Relaxed structures from a DFT study of these cases:
- C on O's site with added H near the interface of amorphous Al2O3 on amorphous In3GaZn2O8
- C on O's site near the interface of amorphous Al2O3 on amorphous In3GaZn2O8

They can include metastable forms and reference structures, such as a clean host or a free molecule. Learned potentials proposed many of the starting structures, and made any amorphous part.

A periodic cell (Al52CGa10In30O157Zn20, charge +6), relaxed in HSE06:
270
Lattice="11 0 0 0 11 0 0 0 26.1985" pbc="T T T"
O 0.401 10.061 0.245
In 8.369 3.476 0.27
O 7.573 9.319 0.286
In 2.662 3.719 0.431
Zn 6.843 0.059 0.669
Zn 3.53 0.299 0.652
O 5.633 7.079 0.666
O 9.267 5.181 1.026
O 5.999 3.144 1.089
Ga 5.812 5.195 1.057
In 0.122 6.02 1.068
In 3.587 7.441 1.149
In 9.451 9.088 1.074
O 1.418 7.641 1.24
O 3.886 5.173 1.447
Zn 0.097 2.642 1.553
O 3.3 9.681 1.74
O 3.29 2.062 1.783
O 9.23 2.375 1.815
Zn 1.379 9.582 1.967
O 0.985 4.317 2.309
O 5.911 10.95 2.45
O 0.864 1.074 2.586
In 5.414 1.982 2.61
O 9.591 7.532 2.595
O 8.936 10.501 2.585
Zn 8.605 5.755 2.742
O 6.674 5.527 2.753
O 4.296 7.409 3.226
Zn 3.714 4.656 3.282
Ga 10.425 0.23 3.368
Ga 2.468 1.644 3.425
Zn 8.756 2.715 3.601
O 0.341 9.587 3.643
In 4.346 9.611 3.556
O 7.071 1.882 3.995
O 4.484 3.114 4.052
In 7.372 10.683 4.116
O 9.448 4.475 4.188
In 6.252 7.011 4.192
Ga 9.887 8.293 4.236
O 3.5 0.391 4.308
In 0.559 4.421 4.332
O 6.064 9.117 4.674
O 9.9 1.323 4.779
O 1.648 2.611 4.832
O 2.57 5.211 4.784
Zn 3.396 6.883 4.941
O 8.185 6.927 5.085
Zn 1.41 9.075 5.276
O 8.96 9.61 5.286
O 3.288 8.711 5.437
O 0.117 7.615 5.465
In 5.81 2.494 5.621
Zn 0.659 1.339 5.846
In 8.6 4.944 6.045
O 5.172 6.672 6.065
O 6.923 0.632 6.22
O 6.679 4.226 6.247
Zn 3.374 0.405 6.288
O 1.502 10.623 6.425
In 2.55 3.893 6.513
O 0.448 4.58 6.483
In 8.903 1.041 6.688
O 4.014 2.276 6.686
In 8.558 8.258 6.838
In 4.873 8.538 6.922
Zn 0.176 6.442 6.97
O 9.018 3.119 7.222
Zn 5.623 5.263 7.47
O 9.221 6.356 7.534
O 10.765 1.066 7.559
O 4.37 10.431 7.654
O 6.84 8.802 7.89
Ga 0.501 10.396 7.988
O 3.814 4.834 8.056
O 1.861 2.802 8.21
In 6.388 10.973 8.178
O 10.106 9.142 8.261
In 10.87 3.169 8.495
O 1.277 6.847 8.582
O 5.914 1.957 8.74
O 8.332 0.615 8.779
In 3.922 2.728 8.82
In 7.709 2.973 8.911
O 4.388 8.029 9.073
O 6.728 4.868 9.172
Zn 8.475 5.809 9.264
Zn 3.381 6.302 9.279
O 1.494 10.234 9.486
O 9.382 4.147 9.706
C 0.76 6.332 9.652
In 3.597 10.035 9.754
O 1.006 5.138 9.97
In 6.354 8.319 10.037
Ga 9.954 8.503 9.984
O 3.456 1.145 10.146
O 8.341 7.549 10.207
O 5.827 10.371 10.19
O 10.713 1.902 10.273
Zn 1.427 1.011 10.351
O 0.031 7.05 10.435
Zn 5.875 1.386 10.744
In 9.186 0.579 10.777
O 4.671 3.226 10.772
O 7.744 2.147 11.012
O 3.062 6.348 11.171
O 6.003 6.558 11.287
In 6.054 4.52 11.374
O 9.836 9.697 11.409
In 9.473 3.326 11.687
O 3.574 9.533 11.874
Ga 3.503 2.228 11.966
Zn 7.891 6.767 12.084
O 1.967 1.222 12.203
In 1.696 5.198 12.172
In 4.379 7.507 12.267
O 7.921 4.771 12.372
O 10.977 4.183 12.634
O 6.133 8.717 12.551
O 5.063 1.327 12.667
Zn 5.242 10.39 12.791
O 9.887 1.341 12.932
O 3.034 3.772 12.857
Ga 9.941 9.076 13.234
O 8.62 7.812 13.434
Ga 0.693 1.347 13.472
In 2.332 9.435 13.548
O 0.556 8.262 13.565
O 5.748 3.974 13.694
O 3.318 7.563 13.954
Ga 5.934 2.111 14.136
Al 7.609 4.336 14.144
O 1.221 5.576 14.261
O 7.714 2.527 14.357
Zn 3.881 4.42 14.409
Al 0.054 4.252 14.466
In 7.031 8.678 14.513
O 6.254 10.639 14.55
O 1.156 10.867 14.462
O 0.815 2.684 14.665
O 9.411 10.038 14.743
O 9.355 4.665 14.773
Al 0.751 7.125 14.934
In 9.079 1.132 15.144
O 7.195 5.745 15.229
O 3.055 9.465 15.574
O 10.154 7.294 15.737
O 5.214 1.723 15.815
O 4.012 5.816 15.784
Al 3.603 7.713 15.802
O 5.587 7.762 15.84
Al 8.89 6.033 15.859
Al 6.048 0.164 16.228
O 2.963 3.571 16.165
O 1.895 7.04 16.239
Al 9.731 9.004 16.221
Al 1.772 10.521 16.175
Al 5.723 5.943 16.326
Al 1.165 2.618 16.452
O 0.495 4.363 16.524
Al 2.236 5.254 16.503
O 8.03 8.545 16.492
O 10.279 2.083 16.631
O 7.735 0.482 16.691
O 2.026 1.132 16.774
Al 4.468 2.947 16.921
O 0.254 9.717 16.858
O 5.695 4.244 17.103
O 5.449 9.907 17.305
Al 9.679 3.577 17.389
O 8.832 5.159 17.383
Al 6.511 8.345 17.417
O 7.972 2.911 17.821
O 3.863 7.777 17.782
O 6.609 6.467 17.869
Al 7.217 4.505 18.038
O 2.566 10.25 18.12
Al 7.868 1.24 18.293
O 2.389 5.314 18.276
Al 4.071 9.427 18.303
O 4.16 2.051 18.371
Al 2.493 1.123 18.611
O 1.353 2.643 18.576
Al 0.812 9.617 18.594
Al 2.673 6.964 18.823
O 6.434 0.618 19.128
O 10.178 3.538 19.137
O 1.304 8.005 19.109
Al 1.139 4.387 19.182
O 6.801 8.597 19.17
O 10.148 9.12 19.234
O 9.3 0.892 19.291
O 0.799 0.248 19.442
Al 10.851 1.863 19.436
O 0.047 5.74 19.536
Al 7.199 6.865 19.616
O 7.476 4.798 19.794
Al 5.034 1.572 19.882
Al 10.662 7.47 19.896
Al 9.399 5.077 19.982
O 8.915 6.843 19.958
O 4.508 9.394 20.093
Al 9.446 10.369 20.213
O 3.325 0.906 20.311
Al 6.358 10.018 20.264
O 3.436 6.768 20.415
O 1.964 4.246 20.81
O 5.934 6.44 20.816
O 5.886 2.878 20.872
O 7.953 10.22 21.047
O 0.474 1.925 21.149
Al 6.12 4.69 21.245
Al 4.795 7.792 21.213
Al 0.946 0.199 21.354
O 5.535 0.404 21.355
Al 3.777 10.527 21.415
O 2.079 9.843 21.517
Al 2.981 5.513 21.558
O 0.123 7.47 21.619
O 9.732 4.69 21.686
O 10.407 10.43 21.671
O 6.135 8.812 21.912
Al 1.446 3.056 22.004
Al 6.453 1.734 22.166
O 4.391 4.609 22.169
Al 1.701 8.144 22.347
Al 0.131 5.765 22.496
O 3.614 8.189 22.555
Al 7.58 9.478 22.602
O 8.141 2.125 22.654
O 1.899 6.288 22.692
O 7.155 4.765 22.776
O 2.815 2.369 22.929
Al 8.716 3.861 22.867
O 0.685 4.017 23.192
O 3.952 10.859 23.262
O 0.963 0.439 23.38
Al 4.187 3.372 23.418
O 9.029 8.847 23.432
Al 10.496 9.987 23.363
O 5.616 2.329 23.626
O 7.058 10.922 23.622
Al 2.614 0.826 23.8
O 0.782 8.81 23.866
O 10.182 5.943 23.967
Al 8.354 1.16 24.179
Al 6.595 5.682 24.207
O 5.063 6.407 24.176
Al 4.13 7.835 24.19
Al 5.384 10.708 24.288
Al 9.343 7.364 24.418
O 9.303 3.487 24.52
O 9.809 0.23 24.561
Al 0.022 3.958 24.784
O 7.634 7.029 24.796
O 5.373 9.025 24.823
O 4.093 3.382 25.201
Al 0.47 0.66 25.316
O 2.845 8.008 25.397
O 2.289 0.704 25.49
Al 5.741 2.552 25.517
O 7.484 1.708 25.636
O 6.65 4.539 25.568
Al 1.081 8.444 25.613
O 5.188 0.694 25.792
O 0.336 2.396 25.807
O 1.133 4.879 25.841
Al 6.555 8.079 25.758
O 10.322 7.749 25.885

A periodic cell (Al52CGa10In30O157Zn20, charge +5, net moment 1 μB), relaxed in HSE06:
270
Lattice="11 0 0 0 11 0 0 0 26.1985" pbc="T T T"
O 7.57 9.347 0.273
O 0.337 10.005 0.264
In 8.297 3.363 0.35
In 2.608 3.768 0.566
Zn 6.822 0.08 0.669
Zn 3.498 0.321 0.693
O 5.602 7.108 0.651
O 9.249 5.035 0.963
In 0.052 6.009 1.011
In 9.444 9.061 1.026
O 5.987 3.111 1.137
Ga 5.798 5.224 1.052
In 3.566 7.482 1.175
O 1.395 7.636 1.212
O 3.895 5.207 1.488
Zn 0.088 2.479 1.67
O 3.243 2.063 1.848
O 9.22 2.239 1.837
O 3.261 9.692 1.781
Zn 1.339 9.599 2.022
O 0.991 4.213 2.257
O 9.661 7.327 2.289
O 5.944 10.923 2.44
O 0.879 0.791 2.697
In 5.4 1.934 2.693
O 6.682 5.577 2.741
Zn 8.6 5.553 2.685
O 8.991 10.303 2.718
O 4.393 7.453 3.2
Zn 3.909 4.712 3.341
Ga 2.412 1.6 3.477
Ga 10.43 0.002 3.625
In 4.398 9.659 3.553
Zn 8.862 2.602 3.659
O 0.301 9.315 3.797
O 7.132 1.816 4.008
Ga 10.066 7.809 4.004
O 4.716 3.234 4.106
O 9.452 4.425 4.167
In 6.385 7.116 4.151
In 7.428 10.696 4.2
O 3.705 0.533 4.267
In 0.642 4.671 4.288
O 6.103 9.173 4.732
O 9.988 1.338 4.815
O 1.654 2.692 4.813
O 2.733 5.211 4.83
O 0.296 6.707 4.763
Zn 3.481 6.919 4.906
O 8.429 7.338 4.863
O 3.402 8.757 5.357
Zn 1.499 9.056 5.375
O 8.964 10.01 5.631
In 5.953 2.555 5.663
Zn 0.698 1.424 5.932
O 5.328 6.71 6.008
In 8.912 4.746 6.139
Zn 3.475 0.499 6.28
O 6.896 4.263 6.302
O 1.666 10.792 6.29
O 6.914 0.772 6.357
In 2.586 3.903 6.497
O 0.409 4.617 6.569
O 4.111 2.358 6.711
In 9.008 0.799 6.785
Zn 0.269 6.565 6.829
In 8.638 8.372 6.839
In 4.928 8.578 6.866
O 0.838 8.345 7.04
O 9.121 2.956 7.268
Zn 5.707 5.286 7.395
O 9.19 6.398 7.413
O 10.878 0.903 7.648
O 4.404 10.442 7.673
Ga 0.627 10.066 7.845
O 6.853 8.813 7.887
O 3.898 4.888 8.048
O 1.92 2.857 8.215
In 6.391 10.997 8.227
O 9.852 9.322 8.444
In 10.913 3.054 8.488
In 3.952 2.749 8.837
O 8.309 0.692 8.9
O 5.916 1.965 8.892
In 7.762 2.924 8.906
O 4.398 7.992 9.038
O 6.787 4.836 9.175
Zn 8.525 5.806 9.172
Zn 3.59 6.208 9.4
O 1.553 10.171 9.442
C 0.463 6.356 9.6
O 9.453 4.169 9.683
O 1.089 5.328 9.722
In 3.619 10.015 9.741
In 6.355 8.258 9.939
Ga 9.835 8.562 10.059
O 3.486 1.146 10.166
O 5.845 10.307 10.241
Zn 1.429 0.916 10.301
O 10.755 1.925 10.336
O 8.331 7.472 10.257
O 0.151 7.225 10.448
In 9.214 0.611 10.829
Zn 5.911 1.351 10.791
O 4.538 3.382 10.79
O 7.75 2.227 11.075
O 3.048 6.378 11.206
O 5.951 6.547 11.238
In 6.13 4.48 11.289
O 9.785 9.71 11.514
In 9.496 3.383 11.676
Ga 3.484 2.23 11.935
O 3.601 9.518 11.9
Zn 7.806 6.808 12.129
O 1.956 1.195 12.179
In 1.768 5.244 12.275
In 4.407 7.504 12.314
O 7.907 4.796 12.395
O 5.073 1.33 12.641
O 10.98 4.314 12.611
O 6.15 8.66 12.654
Zn 5.267 10.369 12.774
O 2.981 3.714 12.938
O 9.888 1.373 12.954
Ga 9.924 9.051 13.296
Ga 0.703 1.343 13.462
O 8.621 7.77 13.505
In 2.329 9.427 13.549
O 0.55 8.25 13.613
O 5.74 3.95 13.726
O 3.287 7.533 13.969
Ga 5.928 2.087 14.143
Al 7.58 4.328 14.153
O 1.233 5.572 14.347
O 7.705 2.521 14.381
Zn 3.906 4.38 14.439
Al 0.038 4.265 14.466
O 1.155 10.865 14.465
In 7.039 8.694 14.571
O 6.25 10.665 14.557
O 0.786 2.693 14.653
O 9.342 4.664 14.778
O 9.391 10.029 14.79
Al 0.742 7.135 14.994
In 9.074 1.133 15.152
O 7.176 5.734 15.25
O 3.047 9.455 15.578
O 5.192 1.719 15.827
O 3.996 5.807 15.8
O 10.143 7.293 15.789
Al 3.594 7.704 15.82
Al 8.872 6.031 15.866
O 5.568 7.755 15.864
Al 6.034 0.169 16.246
O 2.943 3.562 16.181
Al 1.769 10.519 16.18
Al 5.706 5.934 16.344
O 1.89 7.048 16.291
Al 9.714 9.003 16.276
Al 1.15 2.615 16.446
O 0.469 4.349 16.546
Al 2.221 5.248 16.511
O 8.011 8.544 16.538
O 10.273 2.073 16.633
O 7.723 0.479 16.703
O 2.014 1.132 16.776
Al 4.449 2.941 16.938
O 0.254 9.715 16.867
O 5.675 4.236 17.118
O 5.432 9.904 17.314
Al 9.677 3.577 17.379
O 8.816 5.156 17.391
Al 6.48 8.333 17.445
O 7.964 2.91 17.82
O 3.858 7.772 17.81
O 6.587 6.459 17.886
Al 7.2 4.498 18.047
O 2.556 10.254 18.123
Al 7.851 1.242 18.302
O 2.379 5.301 18.289
Al 4.056 9.426 18.319
O 4.146 2.051 18.39
Al 2.478 1.127 18.625
O 1.345 2.637 18.593
Al 0.806 9.618 18.604
Al 2.654 6.955 18.838
O 6.411 0.626 19.129
O 10.171 3.53 19.122
O 1.294 8.01 19.124
Al 1.111 4.383 19.188
O 6.764 8.586 19.193
O 10.124 9.114 19.212
O 9.287 0.886 19.288
O 0.783 0.243 19.447
Al 10.836 1.859 19.442
O 0.015 5.75 19.474
Al 7.171 6.849 19.639
O 7.452 4.801 19.798
Al 5.02 1.585 19.91
Al 9.379 5.072 19.948
Al 10.639 7.464 19.887
O 8.891 6.841 19.963
O 4.48 9.399 20.104
Al 9.424 10.36 20.204
O 3.299 0.916 20.325
Al 6.329 10.025 20.272
O 3.396 6.759 20.443
O 1.891 4.263 20.85
O 5.903 6.434 20.84
O 5.858 2.888 20.907
O 7.93 10.225 21.035
O 0.45 1.916 21.154
Al 4.768 7.791 21.232
Al 6.098 4.685 21.29
Al 0.926 0.193 21.367
O 5.515 0.42 21.356
Al 3.756 10.538 21.42
O 2.062 9.837 21.517
O 9.762 4.635 21.612
Al 2.934 5.514 21.601
O 0.1 7.453 21.611
O 10.386 10.41 21.66
O 6.101 8.833 21.923
Al 1.385 3.053 22.038
Al 6.442 1.742 22.22
O 4.342 4.606 22.212
Al 1.668 8.137 22.354
Al 0.064 5.736 22.491
O 8.12 2.218 22.648
O 3.575 8.168 22.567
Al 7.535 9.537 22.611
O 1.828 6.266 22.738
O 7.151 4.806 22.805
Al 8.768 3.986 22.93
O 2.757 2.38 22.979
O 0.59 3.973 23.248
O 3.934 10.871 23.254
O 0.935 0.437 23.363
O 8.973 8.867 23.424
Al 10.451 9.984 23.355
Al 4.124 3.388 23.483
O 7.028 0.016 23.582
O 5.561 2.354 23.663
Al 2.581 0.806 23.812
O 9.857 5.857 23.787
O 0.755 8.819 23.857
Al 8.416 1.316 24.185
Al 6.555 5.691 24.238
O 5.021 6.41 24.177
Al 4.118 7.856 24.201
Al 5.368 10.753 24.288
Al 9.257 7.352 24.364
O 9.788 0.233 24.557
O 9.3 3.296 24.556
O 7.575 7.047 24.824
O 5.368 9.058 24.805
Al 0.035 3.723 24.869
Al 0.451 0.563 25.347
O 4.012 3.375 25.273
O 2.836 8.026 25.398
O 2.26 0.549 25.486
O 7.432 1.681 25.642
Al 5.674 2.556 25.561
O 6.596 4.529 25.589
Al 1.066 8.416 25.608
O 5.136 0.704 25.805
O 1.061 4.822 25.818
O 10.318 7.686 25.778
Al 6.529 8.118 25.769
O 0.363 2.265 25.901

A periodic cell (Al52CGa10In30O157Zn20, charge +4), relaxed in HSE06:
270
Lattice="11 0 0 0 11 0 0 0 26.1985" pbc="T T T"
O 0.341 10.057 0.225
O 7.57 9.356 0.276
In 8.335 3.487 0.393
Zn 3.62 0.198 0.633
In 2.631 3.59 0.635
Zn 6.887 0.107 0.675
O 5.57 7.08 0.681
O 6.022 3.128 1.12
Ga 5.741 5.181 1.083
In 3.503 7.425 1.139
In 9.438 9.12 1.074
In 10.975 6.171 1.217
O 1.353 7.749 1.166
O 9.211 5.126 1.256
O 3.849 5.126 1.512
Zn 0.117 2.225 1.636
O 3.324 9.607 1.716
O 3.414 1.818 1.758
O 9.248 2.262 1.791
Zn 1.407 9.784 1.966
O 5.933 10.867 2.432
O 1.478 3.393 2.543
O 9.528 7.502 2.478
In 5.432 1.892 2.599
O 8.939 10.423 2.644
O 0.898 0.678 2.702
O 6.515 5.456 2.798
Zn 8.461 5.741 2.935
O 4.12 7.361 3.202
Ga 2.438 1.748 3.424
Zn 3.787 4.598 3.376
O 0.779 6.286 3.473
Zn 8.826 2.568 3.605
In 4.213 9.568 3.601
Ga 10.409 10.911 3.599
O 0.423 9.31 3.749
O 7.081 1.834 3.98
O 4.412 2.946 4.04
Ga 10.577 7.618 3.967
In 7.292 10.598 4.121
O 9.511 4.316 4.231
In 6.033 6.912 4.243
O 3.429 0.356 4.335
In 0.648 4.343 4.321
Zn 2.641 6.881 4.418
O 5.929 9.033 4.679
O 9.958 1.255 4.777
O 2.693 5.049 4.919
O 8.081 6.712 4.898
O 1.648 2.534 5.027
O 3.078 8.488 5.41
O 8.801 9.936 5.522
In 5.728 2.401 5.61
Zn 1.252 9.018 5.58
O 10.796 7.666 5.839
Zn 0.612 1.273 5.907
In 8.51 4.8 5.995
O 6.725 0.63 6.2
O 5.263 6.578 6.157
Zn 3.337 0.391 6.293
O 6.619 4.065 6.344
In 8.583 8.149 6.53
In 8.836 0.817 6.607
In 2.514 3.836 6.646
O 1.49 10.604 6.556
O 0.479 4.507 6.713
O 3.944 2.236 6.773
In 4.713 8.401 6.836
O 8.954 2.974 7.155
Zn 0.031 6.348 7.367
Zn 5.591 5.212 7.478
O 8.998 6.26 7.453
O 10.695 1.034 7.604
O 4.284 10.303 7.623
O 6.832 8.686 7.74
O 3.797 4.749 8.138
Ga 0.492 10.429 8.125
In 6.299 10.84 8.091
In 10.803 3.093 8.41
O 10.155 9.154 8.357
O 1.832 2.617 8.596
O 8.236 0.482 8.651
O 5.9 1.851 8.781
In 7.655 2.9 8.819
In 3.958 2.662 8.887
O 4.311 7.922 9.012
O 6.687 4.803 9.211
Zn 8.451 5.73 9.233
Zn 3.487 6.152 9.409
C 0.594 6.33 9.371
O 1.558 10.343 9.577
O 9.351 4.069 9.652
O 1.272 5.325 9.712
In 6.366 8.14 9.752
In 3.619 9.979 9.797
Ga 9.954 8.436 10.008
O 5.868 10.165 10.131
Zn 1.5 1.239 10.21
O 8.38 7.452 10.207
O 3.726 1.056 10.27
O 10.582 1.796 10.283
O 0.22 7.103 10.344
In 9.092 0.415 10.525
Zn 5.808 1.216 10.723
O 4.565 3.376 10.796
O 7.709 1.981 10.972
O 3.178 6.428 11.245
In 6.067 4.554 11.341
O 6.037 6.629 11.263
O 9.786 9.665 11.422
In 9.421 3.155 11.626
Ga 3.543 2.35 12.026
In 1.711 5.295 12.042
O 3.63 9.574 11.956
O 1.935 1.463 12.1
Zn 7.878 6.83 12.096
O 10.976 4.204 12.344
O 7.92 4.758 12.342
In 4.469 7.578 12.353
O 5.066 1.386 12.729
O 6.151 8.737 12.772
O 3.007 3.896 12.915
Zn 5.277 10.434 12.906
O 9.942 1.494 13.126
Ga 9.936 9.11 13.25
Ga 0.768 1.481 13.478
O 8.665 7.8 13.48
O 0.58 8.384 13.635
In 2.373 9.478 13.605
O 5.742 4.041 13.726
O 3.338 7.588 14.017
Al 10.994 4.314 14.103
Al 7.607 4.387 14.122
O 1.069 5.682 14.093
Ga 5.94 2.175 14.181
O 7.708 2.603 14.403
Zn 3.885 4.559 14.427
O 1.317 0.037 14.477
O 0.864 2.9 14.639
In 7.108 8.751 14.607
O 6.319 10.736 14.618
O 9.4 4.728 14.694
O 9.44 10.078 14.765
Al 0.764 7.162 14.936
In 9.116 1.216 15.149
O 7.242 5.795 15.237
O 3.057 9.492 15.645
Al 8.952 6.058 15.826
O 10.184 7.353 15.774
O 5.244 1.784 15.873
O 4.072 5.872 15.867
Al 3.625 7.738 15.855
O 5.63 7.816 15.915
O 3.007 3.642 16.205
O 1.91 6.995 16.235
Al 1.826 10.629 16.217
Al 6.109 0.245 16.294
Al 9.78 9.07 16.255
Al 1.187 2.722 16.406
Al 5.791 6 16.364
O 10.344 2.176 16.601
O 8.074 8.647 16.561
O 7.804 0.556 16.729
Al 2.305 5.28 16.67
O 2.038 1.251 16.824
O 0.618 4.387 16.919
O 0.302 9.806 16.878
Al 4.519 3.024 16.959
O 5.765 4.3 17.134
O 5.486 9.973 17.347
Al 9.79 3.643 17.444
O 8.89 5.195 17.351
Al 6.551 8.402 17.467
O 3.862 7.847 17.833
O 8.052 2.972 17.866
O 6.677 6.521 17.905
Al 7.293 4.557 18.057
O 2.597 10.359 18.148
Al 7.931 1.31 18.33
Al 4.09 9.504 18.324
O 4.213 2.144 18.417
O 2.52 5.371 18.418
Al 0.846 9.693 18.626
Al 2.544 1.226 18.672
O 1.423 2.658 18.793
Al 2.719 7.036 18.922
O 6.476 0.688 19.132
O 1.348 8.084 19.14
O 10.214 3.574 19.203
Al 1.129 4.439 19.151
O 6.825 8.642 19.216
O 10.166 9.156 19.217
O 9.349 0.946 19.33
O 0.806 0.271 19.541
O 0.039 5.818 19.452
Al 10.902 1.918 19.552
Al 7.238 6.905 19.663
O 7.529 4.871 19.816
Al 5.095 1.65 19.922
Al 10.691 7.518 19.903
Al 9.444 5.124 20.023
O 8.944 6.901 20.053
O 4.536 9.459 20.114
Al 9.491 10.407 20.218
O 3.391 0.969 20.337
Al 6.386 10.093 20.274
O 3.439 6.839 20.519
O 5.942 2.958 20.908
O 1.844 4.373 20.922
O 5.952 6.491 20.852
O 7.988 10.265 21.042
O 0.456 1.953 21.274
Al 6.155 4.748 21.306
Al 4.821 7.85 21.265
Al 0.953 0.229 21.443
O 5.607 0.492 21.37
Al 3.815 10.594 21.427
Al 2.963 5.565 21.643
O 0.197 7.486 21.614
O 2.121 9.896 21.554
O 9.862 4.662 21.676
O 10.423 10.414 21.696
O 6.141 8.89 21.944
Al 1.386 3.137 22.106
Al 6.509 1.836 22.23
O 4.378 4.635 22.208
Al 1.732 8.195 22.385
Al 0.143 5.803 22.544
O 3.632 8.246 22.595
Al 7.585 9.569 22.606
O 8.18 2.285 22.742
O 7.208 4.868 22.823
O 1.904 6.339 22.819
O 2.789 2.421 22.982
Al 8.847 4.091 23.026
O 4.01 10.926 23.243
O 0.995 0.454 23.392
O 0.694 4.067 23.39
O 8.985 8.875 23.439
Al 10.453 9.972 23.378
Al 4.153 3.429 23.496
O 7.087 0.016 23.614
O 5.613 2.426 23.66
Al 2.652 0.843 23.814
O 9.879 5.943 23.784
O 0.76 8.835 23.878
Al 8.411 1.275 24.213
O 5.018 6.401 24.169
Al 4.125 7.851 24.219
Al 6.562 5.713 24.259
Al 5.423 10.73 24.284
Al 9.238 7.389 24.415
O 9.821 0.252 24.54
O 9.368 3.476 24.674
O 5.365 9.05 24.837
O 7.564 7.064 24.865
Al 0.102 3.78 24.997
Al 0.524 0.554 25.289
O 4.031 3.368 25.284
O 2.819 7.997 25.376
O 2.34 0.509 25.471
Al 5.731 2.577 25.548
O 6.61 4.55 25.597
Al 1.055 8.443 25.631
O 7.497 1.739 25.666
O 5.231 0.707 25.772
O 10.269 7.73 25.838
Al 6.512 8.117 25.83
O 0.473 2.242 25.872
O 0.976 4.79 26.174
